With HSE06, we obtain for the (0001) surface of CaMg3Cu3 (P63/m) (10.6 Å film) (remark: doubtful: it includes the strain energy of another functional's geometry) an E_surf of 0.84 J m-2.

Calculations on Sn4IrPd3La2 (C222, No. 21) with r²SCAN yield a cell length a of 6.452 Å, a unit-cell parameter b of 6.459 Å and a lattice constant c of 10.81 Å.

Calculations on the (001) face of Al2La8Ge (C2/m, No. 12) (13.4 Å film) with HSEsol yield a vacuum work function of 2.75 eV.

With HSE06, we obtain for Ge substituting for Sb in Sn2Sb2Te5 (P-3m1) (1 in 8) a calculated largest eigenvalue gap in the neighborhood of the Fermi level of 0.431 eV and a calculated electronic gap between occupied and empty levels of 0.000 eV.

Calculations on P substituting for N (6-fold site) in strontium mononitride (C2/m, No. 12) (1 in 16) with HSE06 (remark: doubtful: it includes the strain energy of another functional's geometry) yield a substitution energy E_sub of -0.73 eV.

With HSE06, we obtain for SnGe5 (P-3m1, No. 164) (remark: doubtful) an electronic DOS in a window of about ±0.4 eV centered on the Fermi energy of 0.081 states/eV per atom.

Calculations on a neutral Cl vacancy in ZrCl2I2 (P2/c) (30-atom cell, from the pure elements) with r²SCAN+D3(BJ)-ATM (remark: doubtful: it includes the strain energy of another functional's geometry) yield a ΔEf of 3.99 eV.

Calculations on Nb2Ta3N5 (P-6m2, No. 187) with AM05 (remark: doubtful: it includes the strain energy of another functional's geometry) yield a formation enthalpy of -1.26 eV per atom.

With MACE-MPA-0 (machine-learned potential), we obtain for the (11-20) face of InAgSeTe (R3m, No. 160) (8.9 Å film) an E_surf of 0.12 J m-2.

Calculations on Mn substituting for Ru in B20 RuGe (P213) (1 in 16) with LDA (remark: doubtful: it includes the strain energy of another functional's geometry) yield a substitution energy E_sub of 0.80 eV.

With PBEsol, we obtain for AlIn3SbAs3 (Amm2, No. 38) an average volume per atom of 28.4 Å^3/atom.

Calculations on neutral Ag on the Pd site (next to 6 Ag and 6 Pd) in Ag4Pd5 (I4/mmm, No. 139) (27-atom cell, Ag-rich) with r²SCAN+rVV10 yield a ΔEf of -0.16 eV.